Calculated properties

When CaNiO3 (space group Pm-3m) is calculated with MACE-MPA-0 (machine-learned potential), the shear modulus (VRH average) is 40.90 GPa, the modulus of elasticity (Hill average) is 107.9 GPa, the elastic tensor component C11 is 165.1 GPa, the elastic tensor component C12 is 66.17 GPa, the elastic tensor component C44 is 36.01 GPa and the Poisson's ratio (Voigt–Reuss–Hill average) is 0.319.